First-principles data

* Si(CH3)(N(C(CH3)(NCH3))(CH3)) adsorbed on the (0001) surface of ruthenium: rev-vdW-DF2 (remark: this method missed its lab check) reaction energy of formation from gaseous CH4, NH3, SiH4 and H2 1.16 eV
* Cl_i in a-InGaZnO4, site where the -1 charge state is a chloride anion, Cl coordinated to three Zn atoms at 2.30, 2.51 and 2.68 Å, E_F at the conduction band edge, with respect to 1/2 Cl2: HSE06 (relaxed in HSE06) (remark: a learned potential made the glass; not checked against measurements; one site in one model) defect formation energy, q = -1 -0.35 eV
* CH2CH(CH2)OH adsorbed on Ir(111): r2SCAN+rVV10//rev-vdW-DF2 (remark: the same calculation in rev-vdW-DF2 missed its lab check) formation energy taking CH4(g), H2O(g) and H2(g) as reference states 1.74 eV
* SiHF/Mo(110): optB88-vdW//rev-vdW-DF2 (remark: the same calculation in rev-vdW-DF2 missed its lab check) formation energy taking HF(g), SiH4(g) and H2(g) as reference states -2.85 eV